First-principles data

According to r²SCAN, Mg<sub>6</sub>CdZnTe<sub>8</sub> (space group P4/mmm) has a density of 5.310 g cm⁻³, a mean distance to the closest neighbouring atom of 2.932 Å, a lattice constant a of 5.952 Å, a length of lattice vector c of 11.87 Å and an average Te-site bond length (6 nearest neighbors) of 2.973 Å. At the r²SCAN level, In<sub>4</sub>C<sub>2</sub>SSe (space group I-4) shows a density of 5.758 g cm⁻³, a mean distance to the closest neighbouring atom of 2.305 Å, a lattice constant a of 5.642 Å, a length of lattice vector c of 10.77 Å and an average In-site bond length (2 nearest neighbors) of 2.181 Å. At the r²SCAN level, In<sub>2</sub>Sc<sub>3</sub>N<sub>5</sub> (space group R3m) shows a density of 4.849 g cm⁻³, a mean distance to the closest neighbouring atom of 2.110 Å, a lattice constant a of 3.490 Å, a length of lattice vector c of 42.33 Å and an average In-site bond length (4 nearest neighbors) of 2.162 Å. At the r²SCAN level, V2CuCS2 (space group P3m1) shows a density of 5.261 g cm⁻³, a mean distance to the closest neighbouring atom of 2.155 Å, a lattice constant a of 3.171 Å, a length of lattice vector c of 8.753 Å and a mean first-shell distance at the V site of 2.189 Å. At the GGA-PBEsol level, Cu2Sn2As3Sb (space group C2) shows a density of 5.974 g cm⁻³, a mean distance to the closest neighbouring atom of 2.433 Å, a lattice constant a of 12.91 Å, a b-axis lattice constant of 5.846 Å, a length of lattice vector c of 5.759 Å and a lattice angle β of the conventional cell of 114.6 deg. According to r²SCAN, Co4Ni (space group I4/m) has a density of 9.136 g cm⁻³, a mean distance to the closest neighbouring atom of 2.459 Å, a lattice constant a of 5.511 Å, a length of lattice vector c of 3.523 Å and an average nearest-neighbor distance around Co (CN = 12) of 2.474 Å. At the GGA-PBEsol level, GdTeCl (space group P4/nmm) shows a density of 7.113 g cm⁻³, a mean distance to the closest neighbouring atom of 2.971 Å, a lattice constant a of 4.328 Å, a length of lattice vector c of 7.985 Å and an average Gd-site bond length (9 nearest neighbors) of 3.065 Å. At the r²SCAN level, LaLiAuAg (space group R3m) shows a density of 8.300 g cm⁻³, a mean distance to the closest neighbouring atom of 2.774 Å, a lattice constant a of 4.550 Å, a length of lattice vector c of 15.09 Å and an average Li-site bond length (10 nearest neighbors) of 2.945 Å.